* diamond cubic Si [Fd-3m], (F<sub>i</sub>–Pt<sub>Si</sub>) defect complex, total spin moment of 0 μB in the +1 charge state and 1 μB in the 0 charge state, with a metastable structure in the +1 charge state: HISS (remark: such values missed their lab check) vertical emission energy if radiative (electron capture at charge +1) 0.58 eV, vertical photoionization energy (electron release from charge 0) 0.84 eV, vertical emission energy if radiative (hole capture at charge 0) 0.58 eV, vertical photoionization energy (hole release from charge +1) 0.84 eV